When the orthorhombic Lu₃In₅(001) surface (#63) is calculated with PBE, the surface energy is 0.9 J/m2.

When the cubic Re₃As₇(211) surface (#229) (another cut) is calculated with r2SCAN, the surface energy is 0.9 J/m2.

We ran r2SCAN+rVV10 on the (310) surface of Li2BaI4 (P4/nbm) and found that its surface energy is 0.3 J/m2.

When the (111) surface of Sr2PdAu (Fm-3m) is calculated with r2SCAN, the surface energy is 0.6 J/m2.

We ran r2SCAN+rVV10 on the monoclinic BeCN₂(001) surface (#14) and found that its surface energy is 0.5 J/m2.

We ran r2SCAN+rVV10 on the cubic ScMoRu₂(110) surface (#225) and found that its surface energy is 2.1 J/m2.

When the rhombohedral CsLa₅H₅S₄(0001) surface (#160) is calculated with r2SCAN, the surface energy is 0.4 J/m2.

We ran r2SCAN+rVV10 on the tetragonal Hf₂GaSb₃(001) surface (#115) and found that its surface energy is 1.1 J/m2.

We ran r2SCAN+rVV10 on the trigonal MgZnSeS(112̄0) surface (#156) and found that its surface energy is 0.6 J/m2.

When the cubic ThAu₄Pb(100) surface (#216) is calculated with r2SCAN, the surface energy is 0.8 J/m2.

When the orthorhombic Ca₂Tl₃Bi₃(100) surface (#47) is calculated with r2SCAN+rVV10, the surface energy is 0.6 J/m2.

When the cubic Ba₃InN(111) surface (#221) is calculated with PBE, the surface energy is 0.2 J/m2.

When the B2 NaF(210) surface is calculated with r2SCAN, the surface energy is 0.6 J/m2.

When the hexagonal W₉ZnC₈(0001) surface (#187) is calculated with r2SCAN, the surface energy is 1.9 J/m2.

We ran r2SCAN on the monoclinic AcBO₃(100) surface (#11) and found that its surface energy is 0.8 J/m2.

We ran r2SCAN on the tetragonal Ac₂MgNi₂(100) surface (#127) (no spin) and found that its surface energy is 0.9 J/m2.